Computed values

TiSi2 (space group Fddd), randomly placed Sn atoms on Si sites, 2.9 per 100 lattice sites, or 4% of the Si sites; DFT-PBEsol; theoretical density 4.39 g/cc; ΔV/V0 vs. the defect-free crystal with equal site count (uncertainty ≥ 0.5 percentage points) 2.3 %
Mn-for-Cu substitution at the coincidence-site-lattice interface of θ-CuAl2(001) (Al-terminated) and TaN(0001) (WC-type, Ta-terminated), 1 solute per 1.08 nm², 3:15 surface unit cell match, twist angle 15°, TaN strain 0.1% and -3.7%; DFT-r2SCAN (remark: not checked against measurements; an idealized interface, with no sites tried inside the TaN); energy change on moving the solute from a substitutional site in bulk CuAl2 to the most stable segregation site -0.43 eV
Si–N bond cleavage in Si(OH)2F-NHSiH3 (a silicon nitride cluster model) by HF2⁻ with NH4⁺ in aqueous solution, 3 extra explicit H2O, [preassociated etchant] = 1 M, associative mechanism; ωB97M-V/C-PCM//B3LYP-D4 (remark: this method missed its lab check; ωB97M-V's Si-N barriers are far below those from measured etch rates); ΔG‡(25 °C, largest rise from reactants or any earlier minimum) 51.4 kJ/mol; common logarithm of the transition-state theory (TST) rate per bond per second with 1 molar pre-associated etchant at 25 °C 3.8
SiH3Cl adsorbed on Co/Si-terminated CoSi(100) precovered with 3.2 Me-amd per nm², 1.56 nm² cell, Me-amd: N,N'-dimethylacetamidinate; rev-vdW-DF2 (remark: this method missed its lab check on clean surfaces; the surface itself rearranges; the layer rearranges into a higher form than its reference, and a lower one may exist; it may split as it lands; the layer has a lower arrangement that the search missed); adsorption energy E_ads (negative = bound) -0.53 eV
decomposition of SiH3CH3* to CH3* + SiH3* on t-MoSi2(112) with Si termination and a precoverage of 1.8 C6H6/nm², lateral cell area: 1.65 nm²; RPBE//rev-vdW-DF2 (remark: not checked against measurements; an adsorbed state may be short-lived); reaction energy for separately adsorbed reactants and products -0.40 eV
(01-12) InF3 surface, ligand transfer F* + AlCl(CH3)2 → CH3* + AlFCl(CH3), which hands CH3 to a top In atom (originally bonded to 6 F), A = 1.17 nm² per surface cell; RPBE//r2SCAN+rVV10 (remark: not checked against measurements); relative energy of the most stable bound configuration found, referenced to the separated reactants -1.71 eV; reaction energy from the most stable bound state found to the separated products 1.24 eV
diamond-cubic Ge (space group Fd-3m), In on Ge's site next to In on Ge's site, net spin 1 μB at charge -1 and 0 μB at charge -2; HSE06 + one-dimensional multiphonon theory (remark: the pair isn't bound at some charges; from an extrapolated curve; other routes probably dominate; such values missed their lab check badly, and real capture can be far faster); hole capture cross section by direct multiphonon emission at 300 K for the defect in charge state -2 4.4e-19 cm²; hole capture cross section by direct multiphonon emission at 150 K for the defect in charge state -2 1.9e-21 cm²; hole capture cross section by direct multiphonon emission at 450 K for the defect in charge state -2 9.7e-18 cm²; hole trapping coefficient at 300 K via direct multiphonon emission, trap charge state -2 prior to capture 8.3e-12 cm³/s; Ea(σp) near 300 K, q = -2 before capture 0.21 eV
amorphous In-Ga-Zn oxide (In:Ga:Zn = 3:2:1), nearest metal to an H on metal at interstitial H (charge -1); HSE06 on r2SCAN geometries (remark: such values missed their lab check; a learned potential made the glass; some sites include a lasting rearrangement of the glass; most sites probably have a lower form); ⁶⁷Zn nuclear quadrupole coupling constant C_Q (mean absolute value, 7 sites with Zn in that position) 15.8 MHz; smallest absolute ⁶⁷Zn quadrupole coupling constant C_Q among 7 sites occupied by Zn 6.3 MHz; largest absolute ⁶⁷Zn quadrupole coupling constant C_Q among 7 sites occupied by Zn 26.3 MHz; standard deviation (1σ) of the magnitude of the ⁶⁷Zn quadrupolar coupling constant C_Q over 7 Zn sites 8.0 MHz; arithmetic mean of the unsigned ⁷¹Ga quadrupole couplings C_Q (eQV_zz/h) at 9 such gallium sites 21.7 MHz; magnitude of the weakest ⁷¹Ga NMR quadrupolar coupling C_Q among 9 such Ga sites 12.1 MHz
orthorhombic yttrium fluoride (space group Pnma, orthorhombic), interstitial P (P_i); DFT-HSE06; minimum P–Y interatomic distance in charge state -4 2.70 Å; minimum P–Y interatomic distance in charge state -5 2.66 Å
ordered Hf0.5Zr0.5O2 (space group Pc, monoclinic), Ta atom occupying a Hf lattice site (Ta_Hf), polar orthorhombic phase, Hf and Zr in alternate (001) planes, charge -2, spin 1/2, about C1 symmetry, nucleus: O with 1 Ta at 2.14 Å, 2 Zr at 2.19 to 2.23 Å and 1 Hf at 2.24 Å, 2.14 Å from the atom with the most spin; r2SCAN on HSE06 geometries (remark: this charge is never the stable one); oxygen-17 quadrupole coupling constant (QCC) 1.72 MHz; ∫(ρ↑ − ρ↓) dV over the atom's Voronoi cell 0.028 electrons
homogeneous gas reaction Nb(CH3)3Cl2 + SiF2 → Nb(SiF2CH3)(CH3)2Cl2 (bond insertion); transition-state theory with Eckart tunneling on PBE0-D3(BJ)//ωB97X-D3(BJ) (remark: the same calculation in ωB97M-V missed its lab check on rates; overstated, as the saddle lies below the reactants; may be far slower at low pressure); log10 rate constant (cm3 molecule-1 s-1, 100 °C, high-P limit) -12.6; log10 rate constant (cm3 molecule-1 s-1, 200 °C, high-P limit) -12.8; log10 rate constant (cm3 molecule-1 s-1, 300 °C, high-P limit) -12.9; log10 rate constant (cm3 molecule-1 s-1, 400 °C, high-P limit) -13.0
amorphous In-Ga-Zn-O (In:Ga:Zn = 2:1:1), O atom (bonded to 2 Ga and 1 Zn; to 1 In, 2 Ga and 1 Zn without the defect; 1.56 Å from the defect) at an O vacancy (charge +2; the missing O was bonded to 1 In, 2 Ga and 1 Zn; nearest metals In at 1.9 Å, Ga at 2.2 Å, Zn at 2.2 Å, Ga at 2.3 Å and Zn at 2.9 Å); DFT-r2SCAN (remark: not checked against measurements; a learned potential made the glass; without the cell's charged background, about 0.2 eV higher per unit of positive charge; with the core hole its sign may differ); initial-state O 1s core-level shift (CLS) from the mean O binding energy in the defect-free film 0.62 eV; initial-state ΔBE(O 1s) vs. the same atom without the defect 0.57 eV
interstitial H near the interface of SiO2 on 4H-SiC(1-100), 1.7 Å into the amorphous SiO2 from interface 1, bonded to 1 O at charge +1, bonded to 1 O at charge -1; DFT-HSE06 (remark: one site in one model; its rebonding leaves an atom further out short of a bond; involves a charge that breaks a bond of the interface's own; the H stays a proton, with its electrons on the stack's own atoms; this method missed its lab check); Franck–Condon level for 0 → -1 above the valence band top of 4H-SiC 2.59 eV; relaxation energy after the vertical transition from charge 0 to -1 0.63 eV; mass-weighted displacement ΔQ between charge states 0 and -1 1.9 amu^½ Å
regular Ge-Ge bond with an additional F atom near the interface of GeO2 on Ge(001) after nitridation of the GeO2, in the germanium, 1.1 Å away from interface 2; HISS (remark: one site in one model; not checked against measurements); ΔE_rxn for passivation (ref. molecular F2, EF at Ge midgap, neg. = exothermic) -2.46 eV; passivation reaction energy ΔEr (products minus reactants, HF source, 1/2 H2 by-product, EF at mid-gap of Ge) 0.58 eV
reaction of Si(OH)3–GeH3 (model compound for SiGe) with HF and the H3O⁺ ion that cleaves the Si–Ge linkage in water, 3 extra explicit H2O, [preassociated etchant] = 1 M, associative mechanism; ωB97M-V/SMD//B3LYP-D4 (remark: this method missed its lab check); G_rel of the reactant complex (RC) at 25 °C, with the infinitely separated reactants set to zero 21.1 kJ/mol; ΔG‡(TS1) relative to separated reactants (Si–F formation + 2 H transfers, 25 °C) 65.3 kJ/mol; G_rel of the 1st intermediate (adduct, T = 25 °C, referenced to separated reactants) 48.1 kJ/mol; Gibbs energy of the Si–Ge cleavage transition state (TS2) at 25 °C measured from the reactants at infinite separation 73.0 kJ/mol; G(INT2) − G(separated reactants) at 25 °C (bond broken, new group on the center) 61.0 kJ/mol; ΔGPC relative to isolated reactants (T = 25 °C) -99.2 kJ/mol
amorphous In-Ga-Zn oxide (In:Ga:Zn = 2:3:1), O atom (of a hydroxyl; neighbours Ga at 1.88 Å (which has 4 O), In at 2.22 Å (5 O); H at 0.978 Å; 0.98 Å from the defect) at interstitial H (charge +1; as a hydroxyl; nearest metals Ga at 2.3 Å, Zn at 2.5 Å, In at 2.6 Å, Ga at 3.0 Å and In at 3.2 Å), 1 eV broadening, energy scale calibrated to ZnO's measured peak; r2SCAN with a full core hole (remark: such values missed their lab check; a learned potential made the glass); rising-edge energy at 0.25 Mb in the O K-edge absorption spectrum 533.71 eV; spectral centroid Ec of the oxygen K-edge absorption in the range 528 to 548 eV 539.14 eV; O K-edge NEXAFS peak position (1st of 2) 536.7 eV; photon energy of O K-edge absorption peak 2 of 2 546.0 eV